We ran r2SCAN on PbFCl-type CaBrF and found that its theoretical density is 3.73 g/cm3, its signed distance to the hull of all other phases (positive above) is -24 meV/atom and its E_coh is 4.73 eV/atom.

We ran r2SCAN on Cs2CaSiO4 (P21/m) and found that its volume is 18.7 Å³ per atom.

We ran HSE06 on inverse perovskite Sr₃SbN and found that its magnetic moment per atom is 0.00 μ_B/atom.

When SrGeO₃ (#221) is calculated with r2SCAN, the ΔH_f is -2.44 eV/atom.

We ran r2SCAN on LiLu(CN2)2 (C2/m) and found that its theoretical density is 4.44 g/cm3, its signed distance to the hull of all other phases (positive above) is 7 meV/atom and its E_coh is 5.90 eV/atom.

We ran r2SCAN on AuCs₂F (#47) and found that its theoretical density is 5.76 g/cm3, its signed distance to the hull of all other phases (positive above) is 25 meV/atom and its E_coh is 3.00 eV/atom.

When 1T-Lu2CCl2 (P-3m1) is calculated with r²SCAN+D4 with independent particles and r²SCAN+D4's gap, the IPA optical dielectric constant is 7.13 and the spread of the absorption onset energy E_onset between polarisations is 0.39 eV.

We ran the Bethe-Salpeter equation (on r²SCAN's bands) on VLi₅Si₂O₉ (#1) and found that its BSE-calculated electron–hole binding energy of the lowest-lying spin-singlet exciton is 3.171 eV, its energy of the first non-dark singlet exciton relative to the lowest singlet is 501 meV and its ΔE_ST is 340.9 meV.